DFT results

MgCd2Hg2O5 in #1 by LDA (remark: doubtful: the cell and its end members may not have kept one structure) => ΔE_mix vs. I-4 MgCd4O5 and I-4 MgHg4O5 -2.003 meV atom⁻¹